Task: estimate the r2SCAN+rVV10 result for substitutional S on the Cl site (S<sub>Cl</sub>) (next to 3 K, 1 Rb and 2 Tl) in TlK<sub>2</sub>RbCl<sub>4</sub> in P2/m (substitution level 1/16) (remark: doubtful: it includes the strain energy of another functional's geometry).
Answer: energy of substitution 3.07 eV